First-principles data

When Na substituting for Zr in ZrTe (P-6m2) (4.17% Na) is calculated with r²SCAN+D3(BJ), the N(E) within ~0.4 eV of E_F is 0.329 states/eV per atom.
We ran PBEsol on a Nb substitutional on Ta (next to 12 Cr, 3 Hf and 1 Ta) in HfTa₂Cr₈Al (P3m1) (1-in-6 replacement) and found that its ΔE_sub is 0.23 eV.
We ran r2SCAN on Sn₂SiTeSe₂S (Cm) and found that its CBM effective mass is 0.62 mₑ.
We ran HSE06 on a neutral Cu antisite on the Ag site (next to 8 Ag and 4 Cu) in Ag₄Cu (I4/mmm) (25-site supercell, μ_Cu at the Cu-rich limit) (remark: doubtful: it includes the strain energy of another functional's geometry) and found that its defect formation enthalpy ΔH_f is 0.14 eV.
When a Sb substitutional on Si in V₄C₂Si (Cmcm) (1-in-6 replacement) is calculated with SG4 (remark: doubtful: it includes the strain energy of another functional's geometry), the ΔE_sub is 2.10 eV.
We ran r2SCAN on Y2MnSe3S (R-3m) (remark: doubtful: it includes the strain energy of another functional's geometry) and found that its E_f is -1.88 eV/atom.
When the (101̄1) surface of ditantalum nitride (Ta₂N) (P3̄1m) (film 13.4 angstroms in thickness) is calculated with vdW-DF-cx, the WF is 3.10 eV.
When the (100) Hg₂ZnSTe₂ surface (I4̄m2) (film 4.3 angstroms in thickness) is calculated with mBEEF (remark: doubtful: it includes the strain energy of another functional's geometry), the γ_surf is 0.12 J m⁻².
When Cd₃HgSe₄ (Pmc2₁) is calculated with HSE06, the theoretical bandgap energy is 1.08 eV.
When Mg₂Au₃Ag₃ (Immm) is calculated with PET-OMat-S (machine-learned potential) (remark: without LO-TO splitting), the highest optical phonon frequency at Γ is 236 cm^-1.
We ran N12-SX on the (100) surface of MgZnTe2 (Pnma) (11.2 Å film) and found that its E_vac − E_CBM is 3.70 eV.
We ran PBEsol on an Ag substitutional on Pt in PtNiAl₂ (I4̄m2) (1-in-9 replacement) and found that its N(E) within ~0.4 eV of E_F is 0.247 states/eV per atom.
We ran HSE06 on the (110) MgSc₂Co surface (P4/mmm) (film 6.6 angstroms in thickness) (remark: doubtful) and found that its WF is 3.61 eV.
When Bi₄Se₃O₄ (Amm2) is calculated with SCAN+rVV10, the CBM effective mass is 0.42 mₑ.
We ran HISS on a neutral Se vacancy in Sc6GeSe2S3 (C2/m) (36-atom cell) and found that its N(E) within ~0.4 eV of E_F is 0.346 states/eV per atom.
We ran HSE06 on a neutral Ti antisite on the Ge site in Ti₃Mo₃Ge₂Si (P31m) (supercell size: 27 atoms) and found that its N(E) within ~0.4 eV of E_F is 0.550 states/eV per atom.